Calculated properties

NiSi(010) (clean surface, Pnma indexing, b = shortest axis), surface Ni atom (bonded to 5 Si, and to Mo of the adsorbate; level with the adsorbate-free surface's top heavy atom) beside reacted Mo(CO)6 (split into C5MoO5 (on Ni and Si) and CO (on Ni)), coverage = 0.89/nm2 | r2SCAN+rVV10 (remark: the thin slab distorts; the surface is metastable, as it has a lower form; other products may be lower) | shortest bond length Ni-Si: 2.31 Å | longest bond length Ni-Si: 2.68 Å | bond length Ni-Mo (to the adsorbate): 2.98 Å